Calculated properties

ωB97M-V/C-PCM//B3LYP-D4 with no outer waters gives ligand substitution in water ([Cu(H$_{2}$O)$_{4}$]⁺ + C$_{7}$H$_{3}$NO$_{4}$²⁻ ⇄ [Cu(C$_{7}$H$_{3}$NO$_{4}$)(H$_{2}$O)]⁻ + 3 H$_{2}$O) (ligand, in any protonation state: dipicolinate) (remark: the same calculation in ωB97M-V/SMD missed its lab check) a lg K for complex formation at 25 °C of 17.3.
ωB97M-V/SMD//B3LYP-D4 with 12 explicit outer waters predicts that the aqueous equilibrium [Ag(CH2N5)(H2O)] + CH2N5⁻ ⇌ [Ag(CH2N5)2]⁻ + H2O (ligand, in any protonation state: 5-aminotetrazolate) (remark: this method missed its lab check; the method's mean absolute error on like measurements is 2.5 log units) has a lg K for complex formation at 25 °C of 5.1 and a standard molar Gibbs energy of reaction at 25 °C of -29.0 kJ mol⁻¹.
PBE0-D3(BJ)/SMD//B3LYP-D4 with no outer waters gives the ligand-exchange equilibrium [Ce(H$_{2}$O)$_{8}$]³⁺ + H$_{2}$P$_{2}$O$_{7}$²⁻ ⇄ [Ce(H$_{2}$P$_{2}$O$_{7}$)(H$_{2}$O)$_{7}$]⁺ + H$_{2}$O in aqueous medium (ligand, in any protonation state: pyrophosphate) (remark: the same calculation in ωB97M-V/SMD missed its lab check; the method's mean absolute error on like measurements is 10.0 log units) a lg K for complex formation at 25 °C of 14.2.
r2SCAN-D4/SMD//B3LYP-D4 with no outer waters gives the formation of [Ir(C$_{6}$H$_{5}$N$_{3}$)(OH)(H$_{2}$O)$_{4}$]²⁺ from [Ir(H$_{2}$O)$_{6}$]³⁺ and C$_{6}$H$_{4}$N$_{3}$⁻ in aqueous solution with release of H$_{2}$O (ligand, in any protonation state: benzotriazole) (remark: the same calculation in ωB97M-V/SMD missed its lab check; the method's mean absolute error on like measurements is 10.1 log units) a lg K for complex formation at 25 °C of 27.3.
LC-ωPBE-D3(BJ)/SMD//B3LYP-D4 with no outer waters gives the ligand substitution [Ir(H$_{2}$O)$_{6}$]³⁺ + C$_{2}$H$_{4}$NO$_{2}$⁻ → [Ir(C$_{2}$H$_{4}$NO$_{2}$)(H$_{2}$O)$_{4}$]²⁺ + 2 H$_{2}$O in water (ligand, in any protonation state: glycinate) (remark: the same calculation in ωB97M-V/SMD missed its lab check; the method's mean absolute error on like measurements is 10.4 log units) a lg K for complex formation at 25 °C of 32.0.
ωB97M-V/SMD//B3LYP-D4 with no outer waters predicts that the formation of [Co(C$_{6}$H$_{5}$N$_{3}$)(OH)(H$_{2}$O)$_{4}$]²⁺ from [Co(H$_{2}$O)$_{6}$]³⁺ and C$_{6}$H$_{4}$N$_{3}$⁻ in aqueous solution with release of H$_{2}$O (ligand, in any protonation state: benzotriazole) (remark: this method missed its lab check; the method's mean absolute error on like measurements is 9.3 log units) has a lg K for complex formation at 25 °C of 21.2 and a standard molar Gibbs energy of reaction at 25 °C of -120.9 kJ mol⁻¹.
ωB97M-V/SMD//B3LYP-D4 with no outer waters predicts that the reaction [Fe(H$_{2}$O)$_{6}$]²⁺(aq) + I⁻(aq) ⇌ [FeI(H$_{2}$O)$_{5}$]⁺(aq) + H$_{2}$O (remark: this method missed its lab check; the method's mean absolute error on like measurements is 9.3 log units) has a lg K for complex formation at 25 °C of 2.8 and a standard molar Gibbs energy of reaction at 25 °C of -16.0 kJ mol⁻¹.
r2SCAN-D4/SMD//B3LYP-D4 with no outer waters predicts that the aqueous equilibrium [Ag(C3H2O4)(H2O)2]⁻ + C3H2O4²⁻ ⇌ [Ag(C3H2O4)2]³⁻ + 2 H2O (ligand, in any protonation state: malonate) (remark: the same calculation in ωB97M-V/SMD missed its lab check; the method's mean absolute error on like measurements is 10.1 log units) has a lg K for complex formation at 25 °C of 4.3.
ωB97M-V/SMD//B3LYP-D4 with no outer waters predicts that the formation of [Rh(CH$_{3}$N$_{5}$)(OH)(H$_{2}$O)$_{4}$]²⁺ from [Rh(H$_{2}$O)$_{6}$]³⁺ and CH$_{2}$N$_{5}$⁻ in aqueous solution with release of H$_{2}$O (ligand, in any protonation state: 5-aminotetrazolate) (remark: this method missed its lab check; the method's mean absolute error on like measurements is 9.3 log units) has a lg K for complex formation at 25 °C of 21.5 and a standard molar Gibbs energy of reaction at 25 °C of -122.9 kJ mol⁻¹.
r2SCAN-D4/SMD//B3LYP-D4 with no outer waters predicts that the reaction [RuI(H$_{2}$O)$_{5}$]²⁺(aq) + I⁻(aq) ⇌ [RuI$_{2}$(H$_{2}$O)$_{4}$]⁺(aq) + H$_{2}$O (remark: the same calculation in ωB97M-V/SMD missed its lab check; the method's mean absolute error on like measurements is 10.1 log units) has a lg K for complex formation at 25 °C of 8.7.
DLPNO-CCSD(T)/CBS//B3LYP-D4 plus ωB97M-V/SMD solvation with no outer waters gives the displacement of 2 H$_{2}$O from [Pd(C$_{2}$H$_{8}$N$_{2}$)(H$_{2}$O)$_{2}$]²⁺(aq) by C$_{2}$H$_{8}$N$_{2}$(aq) to form [Pd(C$_{2}$H$_{8}$N$_{2}$)$_{2}$]²⁺(aq) (ligand, in any protonation state: ethylenediamine) (remark: the same calculation in ωB97M-V/SMD missed its lab check; the method's mean absolute error on like measurements is 9.5 log units) a lg K for complex formation at 25 °C of 27.0.
PBE0-D3(BJ)/SMD//B3LYP-D4 with 12 explicit outer waters predicts that C$_{2}$H$_{4}$NO$_{2}$⁻ binding to [Ru(C$_{2}$H$_{4}$NO$_{2}$)(H$_{2}$O)$_{4}$]⁺ in water to give [Ru(C$_{2}$H$_{4}$NO$_{2}$)$_{2}$(H$_{2}$O)$_{2}$] with release of 2 H$_{2}$O (ligand, in any protonation state: glycinate) (remark: the same calculation in ωB97M-V/SMD missed its lab check; the method's mean absolute error on like measurements is 3.3 log units) has a lg K for complex formation at 25 °C of 12.6.
ωB97M-V/SMD//B3LYP-D4 with 12 explicit outer waters gives the binding of the HO$_{2}$⁻ anion to [Ba(H$_{2}$O)$_{9}$]²⁺ yielding [Ba(HO$_{2}$)(H$_{2}$O)$_{8}$]⁺ + H$_{2}$O in water (ligand, in any protonation state: peroxide) (remark: this method missed its lab check; the method's mean absolute error on like measurements is 2.5 log units) a lg K for complex formation at 25 °C of 0.5 and a standard molar Gibbs energy of reaction at 25 °C of -2.6 kJ mol⁻¹.
r2SCAN-D4/SMD//B3LYP-D4 with no outer waters gives the aqueous complexation of [Fe(H$_{2}$O)$_{6}$]³⁺ with the dianion C$_{4}$H$_{2}$O$_{4}$²⁻ yielding [Fe(C$_{4}$H$_{2}$O$_{4}$)(H$_{2}$O)$_{4}$]⁺ plus 2 H$_{2}$O (ligand, in any protonation state: maleate) (remark: the same calculation in ωB97M-V/SMD missed its lab check; the method's mean absolute error on like measurements is 10.1 log units) a lg K for complex formation at 25 °C of 26.5.
LC-ωPBE-D3(BJ)/SMD//B3LYP-D4 with no outer waters gives the substitution of NH$_{3}$ for H$_{2}$O in aqueous [Ba(H$_{2}$O)$_{9}$]²⁺ to form [Ba(NH$_{3}$)(H$_{2}$O)$_{8}$]²⁺ (remark: the same calculation in ωB97M-V/SMD missed its lab check; the method's mean absolute error on like measurements is 10.4 log units) a lg K for complex formation at 25 °C of 0.1.
r2SCAN-D4/SMD//B3LYP-D4 with 12 explicit outer waters gives H$_{2}$PO$_{4}$⁻ binding to [Sn(H$_{2}$PO$_{4}$)(H$_{2}$O)$_{4}$]⁺ in water to give [Sn(H$_{2}$PO$_{4}$)$_{2}$(H$_{2}$O)] with release of 3 H$_{2}$O (ligand, in any protonation state: phosphate) (remark: the same calculation in ωB97M-V/SMD missed its lab check; the method's mean absolute error on like measurements is 2.9 log units) a lg K for complex formation at 25 °C of 0.4.